Computed values

| Formula | Symmetry | System | Theory | Remark | Result |
|---|---|---|---|---|---|
| 4H-SiC | P63mc | Mg on Si's site next to Mg on Si's site, 4H polytype, charge +1, spin 5/2, on the hexagonal site of Si and the quasi-cubic site of Si, about Cs symmetry, nucleus: C with 4 Si at 1.88 to 1.89 Å, 5.58 Å from the atom with the most spin, mean of 2 alike | r2SCAN on HSE06 geometries | - | Voronoi spin population of the atom 0.108 electrons |
| monoclinic HfO2 | P21/c | Ba on Hf's site next to W on Hf's site, charge +1, spin 1/2, about C1 symmetry, nucleus: Hf with 7 O at 1.97 to 2.62 Å, 2.25 Å from the atom with the most spin | DD-PBE0 on HSE06 geometries | a lower, rearranged state exists | Voronoi spin population of the atom -0.013 electrons |
| zinc-blende GaAs | F-43m | Au on Ga's site, charge +1, spin 3/2, about C3v symmetry, nucleus: Ga with 4 As at 2.45 to 2.46 Å, 4.03 Å from the atom with the most spin, mean of 6 alike | PBEsol on HSE06 geometries | the ground state is unsure; not a gapped ground state in this method | Voronoi spin population of the atom 0.018 electrons |
| ordered Hf₀.₅Zr₀.₅O₂ | Pc, #7 | complex formed by a substitutional yttrium impurity at the zirconium site and a substitutional yttrium impurity at the zirconium site, polar orthorhombic phase, Hf and Zr in alternate (001) planes, charge -1, spin 1/2, about C1 symmetry, nucleus: Y with 7 O at 2.16 to 2.35 Å, part of the defect, 4.43 Å from the atom with the most spin | r2SCAN on HSE06 geometries | this charge is never the stable one | Voronoi spin population of the atom 0.000 electrons |
| diamond-cubic Ge | Fd-3m | Ag on Ge's site, at the measured lattice, charge -2, spin 1/2, about Cs symmetry, nucleus: Ge with 3 Ge at 2.41 to 2.45 Å and 1 Ag at 2.43 Å, 3.95 Å from the atom with the most spin, mean of 2 alike | DD-PBE0 on HSE06 geometries | probably depends on the cell's size; sensitive to the k-mesh | Voronoi spin population of the atom 0.050 electrons |
| β-silicon nitride | - | complex formed by an oxygen interstitial and a substitutional hafnium impurity at the silicon site, charge -1, spin 1/2, about C1 symmetry, nucleus: Si with 4 N at 1.70 to 1.74 Å, 2.98 Å from the atom with the most spin | HSE06 | this charge is never the stable one | Voronoi spin population of the atom 0.008 electrons; s-orbital spin population in the atom's PAW sphere -0.002 electrons; p contribution to the site's PAW-sphere spin magnetisation -0.002 electrons; atomic d spin population ρd (PAW sphere) 0.007 electrons |
| C | Fd-3m | Cd on C's site, charge +1, spin 3/2, about Td symmetry, nucleus: C with 3 C at 1.49 Å and 1 Cd at 1.92 Å, with the most spin, mean of 4 alike | r2SCAN on HSE06 geometries | - | Voronoi spin population of the atom 0.427 electrons |
| quartz (silica) | P3₂21, #154 | complex formed by a sodium interstitial and a substitutional boron impurity at the silicon site, charge +1, spin 1/2, about C1 symmetry, nucleus: Si with 4 O at 1.59 to 1.67 Å, 1.67 Å from the atom with the most spin | DD-PBE0 on HSE06 geometries | not fully relaxed | Voronoi spin population of the atom -0.005 electrons |
| diamond cubic Si | Fd-3m | Bi on Si's site next to interstitial Si, charge 0, spin 1/2, about Cs symmetry, nucleus: Si with 4 Si at 2.35 to 2.43 Å, 3.24 Å from the atom with the most spin, mean of 2 alike | HSE06 | - | Voronoi spin population of the atom 0.027 electrons; s-orbital spin population in the atom's PAW sphere 0.008 electrons; p contribution to the site's PAW-sphere spin magnetisation 0.005 electrons; atomic d spin population ρd (PAW sphere) 0.001 electrons |
| monoclinic zirconia | P2₁/c, #14 | complex formed by a substitutional hafnium impurity at the zirconium site and a substitutional fluorine impurity at the oxygen site, charge 0, spin 1/2, on the O site with 3 Zr at a mean 2.09 Å, about C1 symmetry, nucleus: Zr with 7 O at 2.04 to 2.28 Å, 3.37 Å from the atom with the most spin | DD-PBE0 on HSE06 geometries | - | Voronoi spin population of the atom 0.049 electrons |
| wurtzite aluminum nitride | P6₃mc, #186 | complex formed by a substitutional oxygen impurity at the nitrogen site and a substitutional hafnium impurity at the aluminum site, charge +1, spin 1/2, about C1 symmetry, nucleus: Hf with 3 N at 1.99 to 2.10 Å and 1 O at 2.13 Å, part of the defect and with the most spin | r2SCAN on HSE06 geometries | - | Voronoi spin population of the atom 0.339 electrons |
| cubic yttrium oxide | Ia3̄, #206 | complex formed by an oxygen self-interstitial and a hydrogen interstitial, charge 0, spin 1/2, about C1 symmetry, nucleus: Y with 7 O at 2.25 to 2.47 Å, 2.47 Å from the atom with the most spin | r2SCAN on HSE06 geometries | this charge is never the stable one | Voronoi spin population of the atom 0.004 electrons |